Simulation summary

PET-OMat-S (machine-learned potential) run on intermetallic Mn3Ni3Sn2 (P4mm, #99) finished: lowest optical phonon at the zone centre (negative if imaginary) = 107.3 cm⁻¹
DFT (r2SCAN) run on V6CN5 (P2/m, #10) finished: volume = 8.7 Å³ per atom
PBE+D3(BJ) run on Bi4P3Cl3 (C2/m, #12), (001)-plane biaxial strain: -0.75% finished: longest distance from P to its first shell of neighbours = 2.862 Å, strain normal to the (001) plane = 0.749 %
rSCAN run on ordered Si0.5Ge0.5 (R-3m, #166) finished: volume = 21.4 Å³ per atom
RPBE run on SnSTe, nanosheet (remark: doubtful) finished: work function = 4.79 eV
DFT (PBE) run on scheelite-type NaO4I (I41/a), -3% biaxial strain in the (001) plane finished: calculated band gap = 1.85 eV
DFT (PBEsol) run on GeSi2O6 (C2, #5), uniaxial strain ε = -0.8% along [001] finished: volume = 13.0 Å³ per atom
DFT (PBE) run on rutile GeO2, (001)-plane biaxial strain: +2.4% finished: lowest optical phonon at the zone centre (negative if imaginary) = 160.7 cm⁻¹
rVV10 run on MgGe2SnO5 (P3m1, #156) finished: lattice constant a = 3.253 Å, lattice constant c = 14.80 Å, density = 4.508 g/cm³, mean distance to the nearest neighbour = 2.057 Å
r2SCAN+D4 run on In4SeS3 (P1), +0.75% biaxial strain in the (001) plane finished: mean electron mass = 0.31 electron masses
MACE-MPA-0 (machine-learned potential) run on BiSbSe2Br2 (P21/m, #11) (remark: doubtful: it includes the strain energy of another functional's geometry) finished: energy of formation = -0.56 eV per atom
DFT (PBE) run on double perovskite TaBa2ScO6, P4/mmm ordering, 100% unlike pairs finished: energy of formation = -3.17 eV per atom
DFT (r2SCAN) run on SrBaZr2O6 (P4/mmm) finished: volume = 14.6 Å³ per atom
hybrid DFT (HSE06) run on CaC2-type BaO2, uniaxial strain ε = -1% along [100] finished: calculated smallest direct gap = 3.752 eV
DFT-LDA run on GeC (P63/mmc, #194), pressurized to 1 GPa finished: volume = 15.1 Å³ per atom
DFT-LDA run on intermetallic Ti3MoRuCo (P4mm, #99), (001)-plane biaxial strain: +1% finished: density of states within about 0.2 eV of the Fermi level = 0.810 states/eV per atom, largest spin moment on one atom = 0.000 μB
DFT (PBEsol) run on GaAlAs2 (P1), P1 order (remark: doubtful: it relaxed to a cell whose proportions differ from the given one's by over 8%) finished: energy of formation = -0.37 eV per atom
DFT (PBE) run on AgSrSeCl (P4/nmm, #129) finished: density = 5.170 g/cm³, mean distance to the nearest neighbour = 2.871 Å, lattice constant a = 4.556 Å, lattice constant c = 9.590 Å, mean distance from the Cl site to its 4 nearest neighbours = 2.934 Å
DFT (PBE) run on intermetallic MnFePd2 (P4/mmm, #123) (remark: not the ground state; without LO-TO splitting) finished: top optical phonon = 232 cm⁻¹
DFT (PBE) run on Ti2PtNiSi4 (titanium platinum nickel silicide) (Pm, #6), (001)-plane biaxial strain: +1.6% finished: lattice constant a = 5.504 Å, lattice constant b = 3.724 Å, lattice constant c = 5.919 Å, density = 6.321 g/cm³, mean distance to the nearest neighbour = 2.422 Å, shortest distance from Si to its first shell of neighbours = 2.309 Å
PET-OMat-S (machine-learned potential) run on ordered Sc0.8In0.2N (Immm, #71), (010)-plane biaxial strain: +0.8% finished: energy relative to the unstrained cell = 1.692 meV/atom, mean in-plane stress, positive in tension = 2.818 GPa
DFT (PBE) run on ordered K0.5Rb0.5AlGeO4 (P3, #143), (0001)-plane biaxial strain: +3% finished: volume = 17.3 Å³ per atom
DFT-LDA run on ordered Nb0.5Ta0.5Si2 (Pmma, #51) finished: volume = 14.6 Å³ per atom
TPSS run on WSiO4 (P-421m, #113) finished: volume = 9.4 Å³ per atom